DFT results

Calculations on In on Si's site next to interstitial Fe in diamond cubic Si (space group Fd-3m) (charge 0, spin 3/2, about C2v symmetry, nucleus: Si with 4 Si at 2.34 to 2.41 Å and 1 Fe at 2.78 Å, 2.78 Å from the atom with the most spin, mean of 4 alike) with r2SCAN on HSE06 geometries (remark: the isotropic part lacks core polarization) yield a ²⁹Si a_iso of -4.20 MHz and a ²⁹Si anisotropic HFCC A_aniso (A∥ = A_iso + 2A_aniso) of 0.66 MHz.
With PBEsol on HSE06 geometries, we obtain for the C–H complex (C_{i}–H_{i}) in 4H-SiC (space group P6_3mc, hexagonal) (4H polytype, charge 0, spin 1/2, about Cs symmetry, nucleus: Si with 4 C at 1.81 to 1.89 Å, 2.59 Å from the atom with the most spin, mean of 2 alike) (remark: the isotropic part lacks core polarization) a ²⁹Si a_iso of -83.9 MHz and a ²⁹Si anisotropic HFCC A_aniso (A∥ = A_iso + 2A_aniso) of -7.00 MHz.